(Mg, Ta)-codoped w-AlN with Mg on 33.3% and Ta on 16.7% of cation sites, fully relaxed Al$_{24}$Mg$_{16}$Ta$_{8}$N$_{48}$ supercell, one special quasi-random structure
functional: r²SCAN+rVV10
mean Born effective charge of N (perpendicular to c): -2.58 e
mean Born effective charge of N (along c): -2.83 e

H loss from cyclo[C(CC)CCC(CH)CHCH]* to the surface, giving cyclo[C(C)CCC(CC)CHCH]* + H*, on Ru(10$\bar{1}$5)
functional: RPBE//rev-vdW-DF2
activation barrier from the adsorbed reactant: 0.90 eV